BiSc6S4 (Cmcm), (130) slab, terminated by half a layer of Bi over Sc | r2SCAN | half the trace of the surface stress tensor (tensile positive) 1.7 N/m
BaYF5 (C2/c), (010) surface, ending in 2 F over Ba | r2SCAN | half the trace of the surface stress tensor (tensile positive) 0.3 N/m